{"compound": "zinc-blende GaAs", "space_group": "F-43m", "system": "As on Ga's site next to Cu on Ga's site, in its lowest form at each charge", "method": "HSE06 hybrid DFT", "transition level above the valence band top at a hydrostatic volume change of -1.5% (0/-1) [eV]": 1.035, "transition level above the valence band top at a hydrostatic volume change of +1.5% (0/-1) [eV]": 0.983, "transition level above the valence band top at -2% biaxial strain in the (001) plane in the most favourable orientation (0/-1) [eV]": 0.958, "transition level above the valence band top at +2% biaxial strain in the (001) plane in the most favourable orientation (0/-1) [eV]": 0.825, "transition level above the valence band top at -1% strain under uniaxial stress along [110] in the most favourable orientation (0/-1) [eV]": 0.949, "transition level above the valence band top at +1% strain under uniaxial stress along [110] in the most favourable orientation (0/-1) [eV]": 0.952}
{"compound": "H in place of one Al atom 5.7 Å below the Al-terminated NiAl(100) surface", "system": "H sits at the side of the vacancy, whose formation is included", "method": "rev-vdW-DF2", "height of H above the clean surface's top atoms [Å]": -5.76, "displacement of H from the lattice site [Å]": 1.14, "distance from H to the nearest Ni [Å]": 1.66, "distance from H to the nearest Al [Å]": 2.00, "Bader charge of H [e]": -0.27, "largest displacement of a host atom [Å]": 0.10}